First-principles data

Compound & Symmetry & Theory & Remark & Energy of mixing ΔE_mix (reference states: ZrAuAl and HfAuAl, both in space group P-6m2) [meV per atom] \\
\hline
HfZrAu2Al2 & Amm2, orthorhombic & r2SCAN+D3(BJ) & doubtful: the cell and its end members may not have kept one structure & -10.98 \\